DFT results

[r2SCAN+rVV10] AlN(10-10) surface with every topmost Al capped by one OH and every topmost N by one H, surface O atom (bonded to Al, and to Si of the adsorbate; level with the adsorbate-free surface's top heavy atom) beside the adsorbed product of the step O-H* + Si2Cl6 → O-Si(SiCl3)Cl2* + HCl (SiCl3 = trichlorosilyl), coverage 1.08 per nm² (remark: the surface is metastable, as it has a lower form; the product may have lower forms): bond length O-Al = 1.74 Å, bond length O-Si (to the adsorbate) = 1.59 Å